Q: What does harmonic transition-state theory on RPBE//rev-vdW-DF2 give for dissociation of adsorbed cyclo[CH(SiCl)CHCHCHCH] into adsorbed Cp and adsorbed SiCl on Mo/Si-terminated tetragonal MoSi2(110)?
A: The log10 of the forward rate constant in s⁻¹ (200 °C) is 6.3, the log10 of the forward rate constant in s⁻¹ (300 °C) is 7.6, the log10 of the forward rate constant in s⁻¹ (400 °C) is 8.6 and the log10 of the backward rate constant in s⁻¹ (300 °C, per site at unit coverages) is 8.4.

Task: estimate the r2SCAN with HSE06 band edges result for Bi on C's site in B4C (Cm) (on the 2a site with 6 B neighbours at a mean 1.74 Å, with the pure elements as reservoirs) (remark: not converged with the cell's size; not checked against measurements).
Answer: formation energy with Fermi level in mid gap 8.56 eV and most stable charge with Fermi level in mid gap 1 e